Computed values

Compound  Space group  Case  Theory  Remark  top zone-centre optical mode [1/cm]
KAcTe2  P63/mmc  -  PBEsol  without LO-TO splitting  142
cobalt rhodium fluoride (CoRhF6)  R-3  -  PET-OMat-S (machine-learned potential)  without LO-TO splitting  536
sodium copper sulfide (NaCuS)  P4/nmm  -  PBEsol  without LO-TO splitting  268
Na2SnGeTe4  Fmm2  -  PBEsol  without LO-TO splitting  219
Ag2InGaSe2Te2  C2  biaxial ε∥ = +3%, (001) plane  PET-OMAD-S+D3(BJ) (machine-learned potential)  without LO-TO splitting  213
In4Al2P3Sb3  P3m1  +1.6% uniaxial deformation along [11-20], cell otherwise fixed  MACE-MPA-0 (machine-learned potential)  without LO-TO splitting  393
Ga4As2BiP  I-4  biaxial ε∥ = +0.8%, (110) plane  GFN1-xTB (tight binding)  without LO-TO splitting  255
strontium calcium arsenide (Sr7CaAs4)  R3m  -  HSE06  without LO-TO splitting  182
gallium silicide (GaSi5)  P-3m1  -  PET-MAD-S 1.6 (machine-learned potential)  doubtful: it relaxed to a cell whose proportions differ from the given one's by over 8%; without LO-TO splitting  314
LaNiAuGa  R3m  -  PBEsol  without LO-TO splitting  210
Ge8Si7C  R3m  -  r²SCAN  without LO-TO splitting  639
yttrium scandium gallium nitride (YScGa2N4)  C2/m  -  r²SCAN  without LO-TO splitting  652
titanium niobium aluminum carbide (Ti5NbAl2C4)  P3m1  -  SevenNet-l3i5 (machine-learned potential)  without LO-TO splitting  683
potassium lithium antimonide (K2LiSb)  R3m  -  optB88-vdW  without LO-TO splitting  264
CaZrSi2O7  C2  -  r²SCAN+D3(BJ)  without LO-TO splitting  1045
SrCaAg2 intermetallic  Fm-3m  -  LDA  without LO-TO splitting  170
CsNaMg2Bi2 intermetallic  P4mm  -  PET-OMat-S (machine-learned potential)  without LO-TO splitting  234
rhombohedral Ba2BiSbO6  -  biaxially strained by +2% in the (0001) plane, cell otherwise fixed  PBEsol  without LO-TO splitting  616
tin iodide (SnI3)  C2/m  -  r²SCAN+D3(BJ)  without LO-TO splitting  212
InAl2P2As  P3m1  biaxial ε∥ = +3%, (10-10) plane  r²SCAN  without LO-TO splitting  402
Al2GeTe  I-42d  +0.75% shear deformation between [100] and [001]  r²SCAN  without LO-TO splitting  387
Ca2OTe  I-42d  with the lattice vectors of Cd2OTe  PBEsol  without LO-TO splitting  512
In2Al2P3As  R3m  -  r²SCAN  without LO-TO splitting  440
Hf2SnSSe5  P3m1  +2.4% uniaxial deformation along [11-20], cell otherwise fixed  PET-OMAD-S+D3(BJ) (machine-learned potential)  without LO-TO splitting  287
NbZnPt2 intermetallic  P4/mmm  -  PBEsol  without LO-TO splitting  219
barium palladium lead silicide (BaPdPbSi2)  I4mm  with the lattice vectors of BaPdGeSi2  r²SCAN  without LO-TO splitting  327
CoRu3Ni4 intermetallic  P4/mmm  -  PBEsol  without LO-TO splitting  260
Cu3Sn intermetallic  P63/mmc  -  HSE06  without LO-TO splitting  204
strontium hafnium fluoride (SrHfF6)  Fm-3m  -  r²SCAN  without LO-TO splitting  629
LiZrIn6 intermetallic  P4/mmm  -  PET-MAD-S 1.6 (machine-learned potential)  without LO-TO splitting  243
Ba2MgCdAu4Zn4  C2/m  -  PET-OMat-S (machine-learned potential)  without LO-TO splitting  202
chromium tin oxide (CrSnO2)  P63/mmc  -  PET-OMat-S (machine-learned potential)  without LO-TO splitting  576